When MgMn2I6 in C2/m is calculated with r2SCAN+U+rVV10 shifted to the HSE06 gap, the refractive index n for 589 nm light polarised at 35° to the c axis is 2.16, the n (λ = 589 nm, E at 49° to a) is 2.23 and the refractive index at 589 nm for light polarized along b is 2.23.

We ran r2SCAN meta-GGA on Ni2Pt6Al in C2/m and found that its plasma energy is 3.77 eV, its RMS Fermi velocity is 3.55 ×10⁵ m/s, its bulk resistivity × electron mean free path is 14.2 ×10⁻¹⁶ Ω m², its smallest principal plasma frequency is 3.52 eV, its largest principal value of ωp is 3.93 eV and its resistivity–mean free path product along the best axis is 13.1 ×10⁻¹⁶ Ω m².

We ran r2SCAN meta-GGA on CaPt7Sb2P2 in I4/mmm and found that its C11 is 197 GPa, its C12 is 140 GPa, its C13 is 92.2 GPa, its C33 is 243 GPa, its C44 is 39.4 GPa and its C66 is 93.2 GPa.

We ran r2SCAN meta-GGA on MnFe2PtN in P4/mmm and found that its size of the spin moment per manganese atom with spin-orbit interaction included is 3.17 μ_B, its size of the spin moment per iron atom with spin-orbit interaction included is 2.72 μ_B, its size of the spin moment per platinum atom with spin-orbit interaction included is 0.41 μ_B and its net spin magnetic moment including spin–orbit interaction is 9.60 μB per formula unit.

When Sr2CaSbN in P4/mmm is calculated with r2SCAN+rVV10 shifted to the HSE06 gap, the refractive index extrapolated to infinite wavelength is 2.84, the high-frequency dielectric constant ε∞ is 8.07, the refractive index at 589 nm is 3.29, the long-wavelength Δn is 0.119, the 589 nm birefringence is 0.151 and the energy at which direct absorption first reaches 1 per micrometre is 0.92 eV.

We ran r2SCAN meta-GGA on the 99Ru Mössbauer spectrum of NbMnRuSn in F-43m and found that its Ru Mössbauer isomer shift with respect to ruthenium metal is -0.36 mm/s, its e²qQ for Ru is 0.05 mm/s, its principal EFG component Vzz at the Ru site is 0.64 ×10²¹ V/m² and its ηQ(Ru) is 0.00.

We ran r2SCAN meta-GGA on CaLaCuAl in F-43m and found that its 450 nm reflectance is 61 %, its 550 nm reflectance is 57 %, its 633 nm reflectance is 53 % and its 650 nm reflectance is 52 %.

When YRhAl in Pnma is calculated with r2SCAN meta-GGA, the average Bader volume per Y atom is 15.3 Å3, the average Bader volume per Rh atom is 30.9 Å3 and the average Bader volume per Al atom is 11.0 Å3.

When Li2Sm2Ge3 in Cmcm is calculated with r2SCAN meta-GGA, the C11 is 137 GPa, the C12 is 27.7 GPa, the C13 is 48.0 GPa, the C22 is 159 GPa, the C23 is 30.7 GPa and the C33 is 112 GPa.

When Ba2WS5 in I4mm is calculated with r2SCAN+rVV10, the B/G ratio is 1.87, the longitudinal wave velocity is 3.81 km/s, the transverse acoustic velocity is 2.13 km/s, the average sound velocity is 2.37 km/s, the Debye temperature is 235 K and the minimal lattice thermal conductivity (k_min) is 0.50 W/m-K.

When Sr4Sn4O11 in P1 is calculated with r2SCAN meta-GGA, the bulk modulus B is 95.2 GPa.

We ran r2SCAN meta-GGA on MgNiAs in Pnma and found that its mean imaginary dielectric constant ε₂ due to interband transitions at wavelengths of 800 to 2500 nm is 18.

When Ba4SbP2 in I-42d is calculated with HSE06 hybrid DFT, the highest Sb on-site moment magnitude within atom-centered spheres is 0.24 μ_B and the highest P on-site moment magnitude within atom-centered spheres is 0.20 μ_B.

When Na2BaAu4 in I4/mmm is calculated with HSE06 hybrid DFT, the calculated Eg is 0.00 eV.

When Ca2LaGa3 in Cmmm is calculated with r2SCAN meta-GGA, the cell volume per atom is 25.2 Å³ per atom.

We ran r2SCAN meta-GGA on β-cadmium(II) oxalate and found that its effective mass of holes in a direction inclined at 2° to [101] is 0.89 m_0, its hole eff. mass (b direction) is 5.2 m_0 and its effective mass of holes in a direction inclined at 8° to [10−1] is 6.0 m_0.

When BaPuBr6 in R-3 is calculated with r2SCAN+rVV10 shifted to the HSE06 gap, the refractive index extrapolated to infinite wavelength is 1.93, the high-frequency dielectric constant ε∞ is 3.74, the refractive index at 589 nm is 2.15, the long-wavelength Δn is 0.032, the 589 nm birefringence is 0.177 and the energy at which direct absorption first reaches 1 per micrometre is 2.12 eV.

We ran r2SCAN meta-GGA on Hf3Zr2Al in Cmmm and found that its average Bader volume per Hf atom is 22.1 Å3, its average Bader volume per Zr atom is 19.6 Å3 and its average Bader volume per Al atom is 22.8 Å3.

When Ti3Nb2Al3 in Immm is calculated with r2SCAN meta-GGA, the magnetic moment per atom is 0.00 Bohr magnetons per atom.

When YPd4Al in Cmmm is calculated with r2SCAN meta-GGA, the cell volume per atom is 17.4 Å³ per atom.

We ran r2SCAN+rVV10 on ordered PbI0.75Br1.25 in P3m1 and found that its NN Pb–Br separation is 3.04 angstrom and its NN Pb–I separation is 3.22 angstrom.

We ran r2SCAN meta-GGA on Ca3SiP4 in Pnma and found that its electron band mass is 1.00 m_0.

We ran r2SCAN+rVV10 on C13H12ClNO in P-1 and found that its E_form is -0.11 eV per atom.

When Sr2CrRuO6 in C2/m is calculated with r2SCAN+U, the principal EFG component Vzz at the Sr site is -1.28 ×10²¹ V/m², the ηQ(Sr) is 0.53, the magnitude of CQ(Sr) is 9.42 MHz, the highest zero-field quadrupole resonance frequency of the Sr nuclei is 1.53 MHz, the principal EFG component Vzz at the Cr site is -0.21 ×10²¹ V/m² and the ηQ(Cr) is 0.74.

When Sr2PbSi3O9 in P-1 is calculated with r2SCAN meta-GGA, the Pb 6s electron count per atom (filled states) is 1.8, the centre of gravity of the occupied Pb 6s states with respect to the top of the valence band is -4.81 eV, the Pb 6p electron count per atom (filled states) is 0.9, the centre of gravity of the occupied Pb 6p states with respect to the top of the valence band is -2.33 eV, the Si 3p electron count per atom (filled states) is 0.9 and the centre of gravity of the occupied Si 3p states with respect to the top of the valence band is -4.04 eV.

We ran r2SCAN meta-GGA on Zr2GaAl2 in Fdd2 and found that its cell volume per atom is 18.4 Å³ per atom.

We ran r2SCAN+rVV10 on C5H6AgNO3 in P21/c and found that its effective mass mn* for electrons 10° away from [10−1] is 2.3 m_0, its electron eff. mass (29° off the (100) normal) is 4.8 m_0 and its electron mass parallel to the b-axis is 5.6 m_0.

We ran r2SCAN meta-GGA on CuAuO2 in R-3m and found that its Fermi-level DOS including spin-orbit effects is 0.20 per eV per atom.

We ran r2SCAN meta-GGA on Sr2Ir2In3 in C2/m and found that its worst-axis ρ0λ is 48.6 ×10⁻¹⁶ Ω m².

When Mg2Ir3PtGe4 in P-4m2 is calculated with r2SCAN meta-GGA, the imaginary part of the interband dielectric function at 3 eV is 10 and the imaginary part of the interband dielectric function at 5 eV is 7.3.

When K2Co2PdO6 in C2/m is calculated with r2SCAN+U, the cell volume per atom is 12.3 Å³ per atom.

We ran r2SCAN meta-GGA on Ca2RhZn in P21/m and found that its bulk modulus B is 44 GPa.